Simulation summary

formula  symmetry  case  theory  remark  result
amorphous oxide with a metal composition of In:Ga:Zn = 2:1:1  -  Zn atom (bonded to 5 O at 1.99 to 2.47 Å), quenched sample no. 6, free of defects  DFT (r2SCAN)  such values missed their lab check; a learned potential made the glass  ⁶⁷Zn quadrupole coupling constant (C_Q) -7.0 MHz; asymmetry parameter η of the electric field gradient tensor 0.73
(CH$_3$)$_3$CN adlayer on Al-terminated Al$_3$Ta(110)  -  slab cell with a surface area of 1.86 nm²  RPBE//rev-vdW-DF2  not checked against measurements  coverage-dependent average formation energy per adsorbate, θ = 4.3 nm⁻², relative to CH$_4$, NH$_3$ and H$_2$ in the gas phase 4.55 eV
monoclinic arsenic(III) selenide  C2/m  Ti$_{i}$  r2SCAN+rVV10  the spin is unsure; a lower state may be missing; the guest may have taken a host atom's site  no. of unpaired electrons for defect charge +4 0.0; no. of unpaired electrons for defect charge +3 1; no. of unpaired electrons for defect charge +2 0.0
gaseous WI⁺  -  cation of: tungsten monoiodide  ωB97M-V//ωB97X-D3(BJ)  -  ground-state multiplicity 5
monoclinic hafnium dioxide  -  Co$_{Hf}$, charge -2, spin 3/2, about C1 symmetry, nucleus: Hf with 7 O at 1.97 to 2.29 Å, 3.84 Å from the atom with the most spin  r2SCAN on HSE06 geometries  hardly checked against measurements for such a metal; the isotropic part lacks core polarization  ¹⁷⁷Hf isotropic hyperfine parameter a$_{iso}$ 3.51 MHz; ¹⁷⁷Hf anisotropic hyperfine parameter b (A∥ = a + 2b) 0.20 MHz
COOH* → CO$_2$* + H* on Pt(111)  -  -  r2SCAN+rVV10//rev-vdW-DF2  the same calculation in rev-vdW-DF2 missed its lab check  barrier height from the adsorbed reactant to the transition state 0.90 eV
1 ML H(fcc)/Ru(0001)  -  F atom (in C4HF6; bonded to C; F-C 1.34 Å; one of 4 alike) of reacted hexafluorobutadiene (turned into C4HF6 (with H from the slab, on Ru)), adsorbed at a surface density of 0.99 × 10¹⁴ per cm²  r2SCAN+rVV10  other products may be lower  height along the surface normal, measured from the adsorbate-free slab's topmost heavy atom 3.2 Å
otherwise hydrogen-covered silicon (001)-(2×1) surface  -  reaction Si3H8(g) → SiH(SiH3)2* + H* (dissociative adsorption) at neighbouring atoms of two dimers in one row (bare Si and bare Si), in-plane supercell area 2.36 nm²  transition-state theory on RPBE//r2SCAN+rVV10  r2SCAN+rVV10 missed its lab check on barriers; the saddle may be that of another motion  base-10 logarithm of the per-site rate (s⁻¹, per free site) of barrier crossing from the gas at 1 Torr and 400 °C -1.0; base-10 logarithm of the per-site rate (s⁻¹, per free site) of barrier crossing from the gas at 1 Torr and 600 °C -0.5; base-10 logarithm of the per-site rate (s⁻¹, per free site) of barrier crossing from the gas at 1 Torr and 800 °C -0.2; base-10 logarithm of the per-site rate (s⁻¹, per free site) of barrier crossing from the gas at 1 Torr and 1000 °C 0.0
gas-phase reaction SiCl3(CH2CH2CH3) + cyclo[OSiH2OSiH2] → SiCl2(CH2CH2CH3)(OSiH2OSiH2Cl)  -  second reactant: a molecular model of a siloxane ring of two Si; surface modeled: silica  PBE0-D3(BJ)//ωB97X-D3(BJ)  not checked against measurements  298 K reaction enthalpy -156.6 kJ/mol
vacuum-separated Hf$_{0.5}$Zr$_{0.5}$O$_2$ (010) slab containing 6 cation layers and constructed from the monoclinic structure (space group P21/c)  -  layered order with Hf and Zr each on every other plane, no surface passivation  r2SCAN+rVV10  not checked against measurements  average bond length d$_{avg}$ of surface O coordinated to 2 metal atoms 1.98 Å; average Bader charge of 2-fold coordinated surface O -1.24 e; average bond length d$_{avg}$ of surface O coordinated to 4 metal atoms 2.23 Å; average Bader charge of 4-fold coordinated surface O -1.37 e
gas-phase formation of WH(O)F$_3$ and AlH$_2$F from WOF$_4$ and AlH$_3$ via ligand exchange  -  -  transition-state theory with Eckart tunneling on PW6B95-D3(BJ)//ωB97X-D3(BJ)  not checked against measurements; in ωB97M-V at 300 °C it's limited by collisions, so only an upper bound; overstated, as the saddle lies below the reactants  log10 k at 100 °C (high-pressure limit, k in cm³ molecule⁻¹ s⁻¹) -9.4; log10 k at 200 °C (high-pressure limit, k in cm³ molecule⁻¹ s⁻¹) -9.3; log10 k at 300 °C (high-pressure limit, k in cm³ molecule⁻¹ s⁻¹) -9.3; log10 k at 400 °C (high-pressure limit, k in cm³ molecule⁻¹ s⁻¹) -9.2
gaseous Ga(SiCl3)(CH3)2  -  -  ωB97X-D3(BJ)  -  dipole moment μ 3.18 D
rhombohedral LaAlO3  R-3c  Si on Al's site, with the pure elements as reservoirs  hybrid DFT (HSE06)  not checked against measurements  defect formation energy E^f for a mid-gap Fermi level 0.80 eV; defect charge state q (E$_F$ at midgap) 1 e; defect formation energy ΔH$_D$,q (q = +1, E$_F$ = E$_V$) -1.91 eV
amorphous Al$_2$O$_3$ surface bearing 7.2 OH groups per nm²  -  MoCl5 adsorbed on a full inhibitor layer of methanethiol (bound by MeSH + OH* → CH3S* + H2O; 4.5 per nm²), in-plane cell area 1.11 nm²  HSE06-D3(BJ)//r2SCAN+rVV10  not checked against measurements; one patch of a glass that a learned potential made; the slab has a lower form  ΔE$_{ads}$ for the molecularly adsorbed state (negative = stable) -1.67 eV
In(OAc)$_2$ + OAc dissociation channel of the isolated In(OAc)$_3$ molecule  -  -  PBE0-D3(BJ)//ωB97X-D3(BJ)  not checked against measurements  0 K bond dissociation energy 3.89 eV
atomic chlorine adsorbed on a freestanding buckled honeycomb monolayer of antimony  -  -  rev-vdW-DF2  such values missed their lab check  (0/1+) donor level above the valence band -0.11 eV; (0/1+) donor level below the conduction band 1.33 eV; defect level ε(+1/0) with respect to the vacuum level -5.07 eV; (1-/0) acceptor level above the valence band 0.47 eV; (1-/0) acceptor level below the conduction band 0.75 eV; defect level ε(0/-1) with respect to the vacuum level -4.49 eV
4H-carborundum  P6$_3$mc  Al interstitial migration, path: the lowest for long-range travel within one plane, charge +1  DFT (PBEsol)  a rival form or path lies close; not checked against measurements  lowest eigenvalue of the saddle-point elastic dipole tensor relative to the orientation-averaged ground state (positive for lattice expansion) -10.7 eV; intermediate principal value of the saddle-point elastic dipole tensor relative to the orientation-averaged ground state (positive = expansive) -3.8 eV; max. principal value of the migration dipole tensor, transition state minus orientational average of the ground state (> 0 for expansion) 18.1 eV
gas-phase dissociation AlBr3(NCMe) → AlBr2(NCMe) + Br  -  NCMe: acetonitrile  ωB97M-V//ωB97X-D3(BJ)  not checked against measurements  0 K bond dissociation energy 4.56 eV
gaseous CH2  -  name: methylene  PBE0-D3(BJ)//ωB97X-D3(BJ)  the singlet is spin-contaminated, so the true gap may differ much  E$_{el}$(S = 0) − E$_{el}$(S = 1) 0.36 eV
Mo3Sb7  Im-3m  r2SCAN structure  hybrid DFT (HSE06)  -  G/A (ballistic) across (001) 0.297 ×10¹⁵ S/m²; G/A (ballistic) across (110) 0.314 ×10¹⁵ S/m²; G/A (ballistic) across (111) 0.322 ×10¹⁵ S/m²
tetragonal lead titanium oxide  -  Mo$_{Ti}$  DFT (r2SCAN)  the spin is unsure  no. of unpaired electrons for defect charge +2 0.0; no. of unpaired electrons for defect charge +1 1; no. of unpaired electrons for defect charge 0 2; Mo site-projected magnetic moment inside the PAW augmentation sphere, defect charge +1 0.72 Bohr magnetons; Mo site-projected magnetic moment inside the PAW augmentation sphere, defect charge 0 1.40 Bohr magnetons
the gas-phase dissociative electron attachment e⁻ + InHCl → InCl + H⁻  -  -  B2GP-PLYP-D3(BJ)//ωB97X-D3(BJ)  not checked against measurements  thermochemical onset at 0 K 0.13 eV
bcc-Mo(110)/TaN/bcc-Mo(110) with a roughly 20 Å melt-quenched TaN layer  -  best of 3 small samples by total energy, bottom/middle/top order, close-packed rows ∥ close-packed rows  LAK + Landauer transport  the same calculation in r2SCAN missed its lab check on sharp joins of pure metals; a learned potential made the glass  specific resistance 9.06 fΩ m²; average reflection probability R 91.0 %; conductance per area from the Landauer formula 0.1004 ×10¹⁵ S/m²
bare Co(0001)  -  tetrakis(dimethylamido)hafnium adsorbed on a full inhibitor layer of ethanol (bound by EtOH → C2H5O* + ½ H2; 5.4 per nm²), 1.47 nm² cell  r2SCAN+rVV10  -  shortest Hf–H distance between the molecule and an inhibitor (Hf in the molecule, H in the inhibitor) 3.33 Å; z(Hf, precursor) − z(top heavy atom, undisturbed layer) 3.9 Å; net Bader charge of the adsorbed molecule 0.01 e